Computed values

compound  symmetry  system  functional  remark  calculated band gap [eV]  measured
monoclinic Sr<sub>2</sub>Ag  #12  (010) surface, thickness t = 8.6 Å  DFT-HSE06  -  0.0  -
rhombohedral BaRhPd<sub>2</sub>Ga<sub>4</sub>  #166  (11-20) surface, thickness t = 6.4 Å  vdW-DF-cx  -  0.0  -
trigonal BaMnP<sub>2</sub>Se<sub>8</sub>  #147  (10-10) surface, thickness t = 10.5 Å  DFT-HSE06  -  0.6  -
monoclinic Mg<sub>6</sub>STe<sub>3</sub>Se<sub>2</sub>  #12  -  N12  -  1.0  -
tetragonal Sc<sub>2</sub>Pt<sub>10</sub>SbAs  #139  -  vdW-DF3-opt1  -  0.0  -
tetragonal Ti<sub>5</sub>CN<sub>4</sub>  #139  (001) surface, thickness t = 10.6 Å  HSE12s  -  0.0  -
trigonal Mg<sub>6</sub>Rh<sub>2</sub>Pd  #164  -  MS-B86bl  -  0.0  -
CsCl-type cesium hydride  -  (110) surface, thickness t = 7.9 Å  DFT-HSE06  doubtful: the cell, or its vacuum, may be too small for this result  2.8  CsH (Fm-3m): band gap 4.4 eV (at zero pressure)
rhombohedral MnPt<sub>3</sub>O<sub>8</sub>  #166  -  DFT (LDA)  not the ground state  0.5  -
orthorhombic magnesium sulphide  #36  -  GW (G₀W₀@r²SCAN)  -  5.3  -
InAl8  I4/mmm  -  DFT-HSE06  -  0.0  -
rhombohedral CaTlSCl  #160  sheet, 1 monolayer  DFT-HSE06  -  3.6  -